## ordered PuAs₀.₅P₀.₅ (P4/mmm)
PBEsol+SOC results
net magnetic moment μ: 2.24 Bohr magnetons per atom

## Ta₂WAl (P4/mmm), substitutional Ge impurity at the Al site, sublattice concentration 1/8
MACE-MPA-0 (machine-learned potential) results
ΔE_sub: -0.04 eV

## BaMnRuP₂(100) (I-4m2), 3.9 Å slab
r2SCAN results
net magnetic moment μ: 0.74 Bohr magnetons per atom

## Sn₃Bi₁₂S₁₉Cl₂ (P31m), dopants far apart
r2SCAN+rVV10 results
unit cell dimension a: 7.075 Å
c lattice constant: 21.87 Å
shortest Cl–Cl distance: 5.928 Å